{"compound": "α-cristobalite SiO2(101) with 4.9 Q³ silanols/nm²", "system": "C atom (in C8H21HfN2; bonded to 3 H and C; one of 4 alike) of the adsorbed product of the step O-Hf(NEt2)3* → O-HfH(NEt2)2* + EtN=CHMe (earlier: Hf(NEt2)4 binds at O-H and loses NEt2 as HNEt2), coverage 0.61 per nm²", "method": "PBEsol ΔSCF on r²SCAN+rVV10 geometries", "remark": "not checked against measurements; the product may have lower forms", "core-level C 1s binding-energy shift (relative to C bonded to 3 H and C in gaseous Hf(NEt2)4) [eV]": 0.07}
{"compound": "Ru(0001) surface with a 1/4 ML p(2×2) oxygen adlayer in hcp hollow sites", "system": "C atom (bonded to H and 2 C; one of 3 alike) of intact adsorbed MgCp2, coverage 0.99 per nm²", "method": "RPBE ΔSCF on r²SCAN+rVV10 geometries", "remark": "not checked against measurements; partly dissociated, with a bond stretched by over 18%", "core-level C 1s binding-energy shift (relative to C bonded to H, 2 C and Mg in gaseous MgCp2, after adding the adsorbate-free surface's work function) [eV]": -1.16}
{"compound": "hydroxylated monoclinic HfO2(-111), with 2.3 terminal OH and 2.3 bridging OH per nm²", "system": "C atom (in C6H18N3Zr; bonded to 3 H and N; one of 6 alike) of reacted Zr(NMe2)4 (split into C6H18N3Zr (on Hf and O) and C2H7N (with H from the slab, with no bond to the surface)), coverage 0.76 per nm²", "method": "HSE06 ΔSCF on r²SCAN+rVV10 geometries", "remark": "not checked against measurements; other products may be lower", "change in C 1s binding energy from that of C bonded to 3 H and N in tetrakis(dimethylamino)zirconium vapour [eV]": -0.09}
{"compound": "pristine (0001) facet of α-phase Al2O3", "system": "C atom (bonded to 3 H and Al, and to Al of the surface; one of 2 alike) of intact adsorbed AlMe2Cl, coverage 0.73 per nm²", "method": "PBEsol ΔSCF on r²SCAN+rVV10 geometries", "remark": "not checked against measurements", "C 1s binding energy shift relative to C bonded to 3 H and Al in gas-phase AlMe2Cl [eV]": -0.40}